Computed values

| formula | theory | remark | 0 K thermochemical threshold energy [eV] |
|---|---|---|---|
| dissociative (e,2e) ionization of gas-phase Pd(CO) to CO⁺ and neutral Pd | ωB97M-V//ωB97X-D3(BJ) | not checked against measurements | 15.73 |
| Cl atom elimination from MnO$_3$Cl upon gas-phase electron capture to leave the MnO$_3$⁻ anion | PBE0-D3(BJ)//ωB97X-D3(BJ) | not checked against measurements; the double hybrid and the other functionals disagree | -1.16 |
| gas-phase dissociative ionization e⁻ + InMe2(NH2) → InMe(NH2)⁺ + CH3 + 2 e⁻ | B2GP-PLYP-D3(BJ)//ωB97X-D3(BJ) | not checked against measurements | 8.87 |
| gas-phase dissociative electron attachment e⁻ + SiF(NHMe) → Si(NHMe) + F⁻ | r2SCAN-D4//ωB97X-D3(BJ) | not checked against measurements | 2.91 |
| gas-phase dissociative electron attachment e⁻ + BaMe → Ba + CH3⁻ | CCSD(T)//ωB97X-D3(BJ) | not checked against measurements | 1.64 |
| the gas-phase ion-pair formation e⁻ + Pd(CO)3 → Pd(CO)2⁻ + CO⁺ + e⁻ | ωB97M-V//ωB97X-D3(BJ) | not checked against measurements | 14.50 |
| the gas-phase dissociative ionization e⁻ + BF2Br → BFBr + F⁺ + 2 e⁻ | ωB97M-V//ωB97X-D3(BJ) | not checked against measurements | 24.66 |
| the gas-phase ion-pair formation e⁻ + CoCl2(C2H4) → CoCl2⁻ + C2H4⁺ + e⁻ | ωB97M-V//ωB97X-D3(BJ) | not checked against measurements | 8.23 |
| Cl atom elimination from NiCl$_2$(PH$_3$) upon gas-phase electron capture to leave the NiCl(PH$_3$)⁻ anion | CCSD(T)//ωB97X-D3(BJ) | not checked against measurements; a large triples correction | 1.11 |
| dipolar dissociation (DD) channel e⁻ + ZnH(OH) → H⁻ + [Zn(OH)]⁺ + e⁻ (gas phase) | B2GP-PLYP-D3(BJ)//ωB97X-D3(BJ) | not checked against measurements | 11.52 |
| gas-phase EI fragmentation AlH$_2$Br + e⁻ → [AlH$_2$]⁺ + Br + 2e⁻ | PBE0-D3(BJ)//ωB97X-D3(BJ) | not checked against measurements | 11.55 |
| the gas-phase dissociative ionization e⁻ + Y(EtCp) → Y + EtCp⁺ + 2 e⁻ | B2GP-PLYP-D3(BJ)//ωB97X-D3(BJ) | not checked against measurements; a ground state's spin is unsure; an atom's spin-orbit lowering may be too small | 11.99 |